First-principles data

reaction Cu(acac)2* → Cu(CH3C(O)CHC(CH2)O)(acac)* + H* on Al-terminated θ-CuAl2(001) precovered with 1.1 acac per nm², 1.83 nm² cell, acac: acetylacetonate / RPBE//rev-vdW-DF2 / transition-state energy referenced to the vapor-phase reactant: -0.81 eV
(0001) surface of β-Si₃N₄ bearing 6.0 NH₂ and 6.0 NH per square nanometer, band of the rock of SiH3 bonded to N (mixed with the skeletal bend at Si bonded to four N; the higher in wavenumber of 2 such; one mode per cell) at the reacting site after the step N-H* + SiH3(NiPr2) → N-SiH3* + HNiPr2, cell area 1.5 nm² / DFT (PBEsol) (remark: such values missed their lab check in r2SCAN+rVV10; the product may have lower forms) / harmonic wavenumber: 789 cm^-1
an extra O atom in amorphous TiSi, in one cell, at the most stable site, with nearby atoms Ti 1.94, Ti 1.98, Ti 1.99, Ti 2.02 Å away / DFT (r2SCAN) (remark: a learned potential made the glass) / O vibrational frequency (frozen host, lowest of three modes): 398 cm^-1 / median of the three oxygen vibration frequencies in the frozen-host approximation: 426 cm^-1 / highest of the three O vibrational frequencies with host atoms fixed: 574 cm^-1
pristine Mo(110), ordered monolayer of the phosphonic acid C12H27O3P (R-PO(OH)2 → RPO3* + H2, R = dodecyl), coverage 4.77 molecules nm⁻², 1 per surface cell / r²SCAN+rVV10 on rev-vdW-DF2 geometries (remark: this kind of calculation missed its lab check; such changes were mostly too negative) / work function shift relative to the uncoated surface: -1.28 eV
CH₃CH₂CH₃* on Ru(101̄5) / detailed balance with unit sticking on rev-vdW-DF2 (remark: this method missed its lab check on binding energies) / log10(k_des/s⁻¹) at 200 °C: 9.1 / log10(k_des/s⁻¹) at 300 °C: 10.3 / log10(k_des/s⁻¹) at 400 °C: 11.1
thermal ALD recipe for IrSi (pulse order: IrF₆, SiH₄) on IrSi(011) with Si surface termination (b < a < c cell), doses: 10 Pa for 2 s then 100 Pa for 10 s, with 5 s purges / a mean-field microkinetic model on rev-vdW-DF2 (worse than guessing on published processes) (remark: this model missed its lab check; saturation is unsure, as dense layers rebuild the surface; rests on which adsorbates are assumed to crowd each other; by-products leave only because the model's crowding weakens their binding; a dose's limit may be the assumed depth at some temperatures) / ALD window start temperature (temperature scan 50 to 400 °C): 75 °C / ALD process window, max. temperature (50–400 °C scanned): 75 °C
reaction CH₂CH* → CH₂* + CH* on Al-terminated γ-TiAl(110) / r²SCAN+rVV10//rev-vdW-DF2 (remark: the same calculation in rev-vdW-DF2 missed its lab check; the slab's lower magnetic state isn't used) / forward barrier E_a,fwd, referenced to the adsorbed reactant: 0.85 eV
amorphous InGaZnO₄ generated with a cooling rate of 270 K/ps, In atom (bonded to 4 O; to 5 O without the defect; 3.81 Å from the defect) at an O vacancy holding two H (charge 0; as two H on metals; the missing O was bonded to 2 Ga and 1 Zn; nearest metals Zn at 1.8 Å, Ga at 2.0 Å, Ga at 2.2 Å, In at 3.6 Å and Zn at 3.7 Å) / LAK on r²SCAN geometries (remark: such values missed their lab check, which had only other elements; a learned potential made the glass; includes a lasting rearrangement of the glass) / ¹¹⁵In quadrupole coupling C_Q (eQV_zz/h): -307 MHz